| Compound | Space group | Case | Functional | Remark | Result |
|---|---|---|---|---|---|
| AlN3Sc2 | Immm | under 2.5 GPa pressure | HSE | - | calculated minimum direct band gap 2.861 eV |
| Al2AsGa2PSb2 | C2 | - | r²SCAN | without LO-TO splitting | highest Γ-point phonon frequency 403 cm^-1 |
| MoPt2 | Immm | - | TM | - | density of states N(E) averaged over approximately E_F ± 0.2 eV 0.621 states/eV per atom; mean Fermi speed 5.227 10⁵ m/s |
| CaMgSe3Sr | C2/c | - | r2SCAN+D3(BJ)-ATM | - | volume per atom 25.5 Å³/atom |
| InMgZr2 | P4/mmm | - | SG4 | - | ΔH_f -0.16 eV atom⁻¹ |
| Bi2CdCs2Sr | P-4m2 | using the Cs2SrMgBi2 cell parameters | r²SCAN | - | mean NN distance 3.529 angstrom; ⟨d_NN⟩ (Cd site, 4-fold coordination) 3.259 angstrom |
| Ge2LaPdSi | I4mm | - | r2SCAN+SOC | - | ΔH_f -0.72 eV atom⁻¹ |
| MgO4Ti2 | Cmcm | - | GGA-PBEsol | - | density of states N(E) averaged over approximately E_F ± 0.4 eV 0.397 states/eV per atom; maximum zone-centre phonon frequency ω_max of the modelled cell 640.3 cm^-1 |
| ZrAu4 | I4/m | - | DFT-LDA | - | density of states N(E) averaged over approximately E_F ± 0.4 eV 0.432 states/eV per atom |
| Ru6Sn3TaZr2 | Cmmm | - | HSE | - | calculated energy band gap 0.00 eV |
| CaHf2O6Pb | Imm2 | - | r²SCAN | - | volume per atom 13.3 Å³/atom |
| Ag3AuPd6Sn2 | Cm | - | AM05 | doubtful: it includes the strain energy of another functional's geometry | ΔH_f -0.32 eV atom⁻¹ |
| Sc2RuIr | P4/mmm | - | r²SCAN | - | volumetric mass density 9.666 g/cc; mean NN distance 2.770 angstrom; lattice parameter along the a axis 3.203 angstrom; c 6.418 angstrom; ⟨d_NN⟩ (Ir site, 8-fold coordination) 2.786 angstrom |
| Be4KLi2NaP4 | C2/m | - | GGA-PBEsol | - | ε_s 14.5 |
| As4CdMg | P2221 | (2,2) superlattice | GGA-PBEsol | - | incompressibility 43 GPa |
| Ag3CuSc4 | Im-3m | - | DFT-LDA | - | polycrystalline shear wave velocity 2.320 km/s; θ_D^el 296.4 K |
| Ca2IrN2Pt | Pmmm | - | DFT-LDA | - | volume per atom 15.8 Å³/atom |
| Pd2Pt3 | P-3m1 | using the Pt3Au2 cell parameters | PBEsol+DMFT | - | largest long-lived d-shell local moment in the paramagnetic state 0.118 Bohr magnetons; largest instantaneous d-electron local moment 0.745 Bohr magnetons; ratio of the quasiparticle effective mass to the band mass 1.089 |
| TiW5Sb2 | P-4m2 | - | SG4 | - | volume per atom 16.4 Å³/atom |
| AuCuRb2Te2 | C2/m | - | GGA-PBEsol | without LO-TO splitting | highest Γ-point phonon frequency 273 cm^-1 |
| As3Ga5N2 | Imm2 | - | r²SCAN | - | ΔH_f -0.31 eV atom⁻¹ |
| BiLa3S3 | C2/m | - | HSE | - | lowest optical-branch frequency at the BZ center (negative for an imaginary mode) 30.45 cm^-1 |
| Ta2Nb | C2/m | - | HSE | - | volume per atom 18.0 Å³/atom |
| Br6InNiV | P312 | - | SevenNet-l3i5 (machine-learned potential) | not the ground state; doubtful: it relaxed to a cell whose proportions differ from the given one's by over 8% | isotropic shear modulus μ (Hill approximation) 9.83 GPa; VRH Young's modulus 24.73 GPa; elastic stiffness constant C11 43.33 GPa; elastic stiffness constant C12 15.94 GPa; elastic stiffness constant C13 8.54 GPa; elastic stiffness constant C33 17.90 GPa |
| Cr4TaTi | F-43m | under biaxial strain of -2% in the (110) plane | r²SCAN | - | density of states N(E) averaged over approximately E_F ± 0.2 eV 0.565 states/eV per atom; strain energy 12.75 meV atom⁻¹; ⟨σ_∥⟩ (tension positive) -7.724 GPa |
| Al4As4GaSb | Imm2 | under 6 GPa pressure | HSE | - | calculated energy band gap 1.35 eV |
| rhombohedral Sb | R-3m | +3.38% shear strain between [1-100] and [0001] | r²SCAN | - | mean NN distance 2.911 angstrom; minimum first-shell distance around Sb 2.911 angstrom; maximum first-shell bond length around antimony 2.926 angstrom |
| CuSi2Ti | P4/nmm | - | GGA-PBEsol | without LO-TO splitting | highest Γ-point phonon frequency 377 cm^-1 |
| CrKO2 | Cmcm | - | HSE | - | net magnetization 0.00 μB/atom |
| Ga3InP2Sb2 | P-4m2 | - | PET-MAD-S 1.6 (machine-learned potential) | - | ΔH_f -0.29 eV atom⁻¹ |
| InNV2 | R-3m | - | SCAN | - | density of states N(E) averaged over approximately E_F ± 0.2 eV 0.887 states/eV per atom; mean Fermi speed 3.212 10⁵ m/s |
| AsB2P | Pmc21 | - | r2SCAN+D3(BJ) | - | calculated energy band gap 1.00 eV |